Calculated properties

crystal	space group	system	theory	remark	defect formation energy [eV]
Y2Sc5InN8	No. 160	neutral point defect V_Sc (site 2 of 5), relative to the pure elements, supercell of 48 atoms	r2SCAN	-	10.21
V2Mo	No. 227	neutral vanadium-on-Mo antisite, supercell size: 24 atoms, chemical potential limit: Mo-rich	rSCAN	doubtful: it includes the strain energy of another functional's geometry	0.00
Cd4HgTe5	No. 8	neutral point defect Hg_Te (site 5 of 5), relative to the pure elements, supercell of 30 atoms	HSE06	doubtful: it includes the strain energy of another functional's geometry	2.85
BaAuIn3	No. 107	neutral point defect V_In (4-fold site), relative to the pure elements, supercell of 25 atoms	HSE06	doubtful: it includes the strain energy of another functional's geometry	1.23
ScBiSe	No. 129	neutral point defect Bi_Se, relative to the pure elements, supercell of 24 atoms	LDA	doubtful: it includes the strain energy of another functional's geometry	1.71
SrAuBi	P63mc	neutral Bi vacancy, 24-atom cell, from the pure elements	HSE06	doubtful: it includes the strain energy of another functional's geometry	1.96
CaLaSe2	No. 123	neutral point defect V_La, relative to the pure elements, supercell of 32 atoms	r2SCAN	-	1.90
Mn6N	C2/m	neutral C interstitial, 28-atom cell, Mn-rich	r2SCAN	-	0.11
AlBAs2	No. 1	neutral point defect Al_B (site 1 of 3), relative to the pure elements, supercell of 24 atoms	PBEsol	-	-0.49
CoPtNi2	No. 123	neutral point defect V_Pt, relative to the pure elements, supercell of 32 atoms	PBEsol	-	2.30
KFeSSe	No. 3	neutral point defect V_Fe (site 2 of 2), relative to the pure elements, supercell of 48 atoms	PBEsol	doubtful	2.50
LuCuAl	No. 157	neutral point defect Al_Cu (6-fold site), relative to the pure elements, supercell of 27 atoms	AM05	doubtful: it includes the strain energy of another functional's geometry	0.39
Pt9Cu2In	No. 123	neutral point defect V_Pt (site 3 of 4), relative to the pure elements, supercell of 24 atoms	MS2	doubtful: it includes the strain energy of another functional's geometry	2.07
BeZn3SeTe3	No. 8	neutral point defect Se_Te (next to 4 Zn), relative to the pure elements, supercell of 32 atoms	PET-OMat-S (machine-learned potential)	-	-0.55
In5AlAs6	No. 6	neutral point defect V_In (site 4 of 5), relative to the pure elements, supercell of 24 atoms	r2SCAN+SOC	doubtful: it includes the strain energy of another functional's geometry	3.81
Y2PtNiC	No. 123	neutral point defect V_Ni, relative to the pure elements, supercell of 30 atoms	MACE-MPA-0 (machine-learned potential)	-	3.05
Sc4Pd2Al	No. 166	neutral point defect V_Pd, relative to the pure elements, supercell of 28 atoms	SevenNet-l3i5 (machine-learned potential)	-	2.56
Ga7AlP8	No. 6	neutral point defect V_P (site 4 of 6), relative to the pure elements, supercell of 32 atoms	r2SCAN	-	4.08
CoAgCu3	I4mm	neutral Ag-on-Co antisite, 25-atom cell, from the pure elements	r2SCAN+rVV10	doubtful: it includes the strain energy of another functional's geometry	0.07
Zr4Ru	I4/m	neutral Ru vacancy, 25-atom cell, Ru-rich	LDA	doubtful: it includes the strain energy of another functional's geometry	2.17
BaOs4Sb12	Im-3	neutral Sb-on-Os antisite, 34-atom cell, from the pure elements	r2SCAN	-	0.88
Na2TlBiI6	No. 146	neutral point defect V_Na (site 2 of 2), relative to the pure elements, supercell of 30 atoms	PET-OMat-S (machine-learned potential)	-	2.73
Ba4Sr4Ca5	No. 2	neutral point defect Sr_Ca (next to 4 Ba and 8 Ca), relative to the pure elements, supercell of 26 atoms	r2SCAN	-	-0.03
In8N5P3	Pm	neutral Cu interstitial, 32-atom cell, from the pure elements	PET-OMat-S (machine-learned potential)	-	0.70
Al3NP2	P-4m2	neutral N-on-P antisite (site 1 of 3), 48-atom cell, from the pure elements	PBEsol	-	-1.13
Ba2Cu4GeSb3	No. 115	neutral point defect V_Cu (site 1 of 3), relative to the pure elements, supercell of 30 atoms	PET-OMat-S (machine-learned potential)	-	0.30
In2GaAl3P6	No. 156	neutral point defect V_Al (site 2 of 3), relative to the pure elements, supercell of 36 atoms	r2SCAN	-	5.26
Ti2TaNbC4	No. 47	neutral point defect Ta_Ti, relative to the pure elements, supercell of 32 atoms	r2SCAN	-	0.64
CaCuSb	No. 194	neutral point defect V_Ca, relative to the pure elements, supercell of 24 atoms	PET-OMat-S (machine-learned potential)	-	2.85
KSrRhH6	No. 216	neutral point defect H_i, relative to the pure elements, supercell of 36 atoms	r2SCAN	-	1.46
Ga2AlBAs4	P-42m	neutral B-on-As antisite, 64-atom cell, from the pure elements	PBEsol	-	2.36
InGa4As5	I-4m2	neutral As vacancy (site 2 of 3), 30-atom cell, from the pure elements	AM05	doubtful: it includes the strain energy of another functional's geometry	3.10